Calculated properties

With HSE, we obtain for tetragonal CoPt$_{4}$Ni intermetallic in P4/mmm, tetragonal (remark: doubtful: it includes the strain energy of another functional's geometry) an enthalpy of formation of -0.34 eV/atom.

With PET-MAD-S 1.6 (machine-learned potential), we obtain for rhombohedral Ca$_{2}$Y$_{2}$Au$_{3}$ intermetallic in R$\bar{3}$m, rhombohedral an enthalpy of formation of -0.73 eV/atom.

Calculations on BaMoFeP2 in I-4m2 with GGA-PBEsol yield an enthalpy of formation of -0.74 eV/atom.

Calculations on ZrScAl6 in Fm-3m with MACE-MPA-0 (machine-learned potential) yield an enthalpy of formation of -0.46 eV/atom.

With r²SCAN+rVV10, we obtain for LaAuCuGa2 in P4/nmm an enthalpy of formation of -0.61 eV/atom.

With r²SCAN, we obtain for trigonal Co$_{6}$PdNi intermetallic in P3m1, trigonal an enthalpy of formation of 0.05 eV/atom.

With GGA-PBEsol, we obtain for tetragonal LiMgWPd$_{9}$ intermetallic in I4/mmm, tetragonal an enthalpy of formation of -0.28 eV/atom.

With GGA-PBEsol, we obtain for orthorhombic molybdenum gallium boride (Mo$_{3}$GaB$_{3}$) in Imm2, orthorhombic an enthalpy of formation of -0.32 eV/atom.

With DFT-LDA, we obtain for Hf2CuGa in Fm-3m (remark: doubtful: it includes the strain energy of another functional's geometry) an enthalpy of formation of -0.29 eV/atom.

Calculations on orthorhombic Sc$_{6}$MnGa$_{5}$ intermetallic in Immm, orthorhombic with HSE (remark: doubtful: it includes the strain energy of another functional's geometry) yield an enthalpy of formation of -0.47 eV/atom.

Calculations on tetragonal niobium palladium silicide (Nb$_{2}$PdSi$_{2}$) in P4/mbm, tetragonal with PET-MAD-S 1.6 (machine-learned potential) yield an enthalpy of formation of -0.63 eV/atom.

Calculations on orthorhombic strontium calcium palladium oxide (SrCaPd$_{2}$O$_{6}$) in Amm2, orthorhombic with GGA-PBEsol yield an enthalpy of formation of -1.54 eV/atom.

With rVV10, we obtain for a freestanding sheet of monoclinic hafnium pentatelluride in Cm, monoclinic (1 layer thick) an enthalpy of formation of -0.22 eV/atom.

Calculations on orthorhombic SnPb$_{3}$Se$_{2}$Te$_{2}$ in Imm2, orthorhombic with r²SCAN yield an enthalpy of formation of -0.51 eV/atom.

Calculations on HfZrTi6Ge4 in Amm2 with rev-vdW-DF2 (remark: doubtful: it includes the strain energy of another functional's geometry) yield an enthalpy of formation of -0.62 eV/atom.

Calculations on monoclinic AgBrCl in P2$_{1}$/m, monoclinic with r²SCAN+D3(BJ) yield an enthalpy of formation of -0.51 eV/atom.

With r²SCAN+SOC, we obtain for Ta3WN4 in C2 an enthalpy of formation of -1.01 eV/atom.

With HSE, we obtain for monoclinic NbVSn$_{2}$S$_{6}$Se$_{2}$ in Cm, monoclinic (remark: doubtful: it includes the strain energy of another functional's geometry) an enthalpy of formation of -0.71 eV/atom.

Calculations on orthorhombic vanadium carbide (V$_{3}$C) in Cmcm, orthorhombic with HSE (remark: doubtful: it includes the strain energy of another functional's geometry) yield an enthalpy of formation of -0.50 eV/atom.

Calculations on orthorhombic titanium cobalt arsenide (TiCoAs) in Pnma, orthorhombic with vdW-DF-cx (remark: doubtful: it includes the strain energy of another functional's geometry) yield an enthalpy of formation of -0.85 eV/atom.

With SCAN+rVV10, we obtain for a sheet of InGa3TeSe3 in Cm (1 layer) (remark: doubtful: it includes the strain energy of another functional's geometry) an enthalpy of formation of -0.45 eV/atom.

Calculations on V6Cr5Al in Immm with AM05 (remark: doubtful: it includes the strain energy of another functional's geometry) yield an enthalpy of formation of -0.09 eV/atom.

Calculations on monoclinic ordered ZrSe$_{1.5}$Te$_{0.5}$ in Cm, monoclinic with rVV10 yield an enthalpy of formation of -1.19 eV/atom.

Calculations on monoclinic CaAuInGa intermetallic in C2/m, monoclinic with GGA-PBEsol yield an enthalpy of formation of -0.60 eV/atom.